N12 predicts that MgZrTa2O8 in P2 has a calculated widest gap near the Fermi level of 3.874 eV and a calculated gap between filled and empty levels of 3.874 eV.

HSE12 gives neutral V_O (site 4 of 10) in K2Cr3O10 in P21/c (60-atom cell) (remark: doubtful) a calculated widest gap near the Fermi level of 2.307 eV.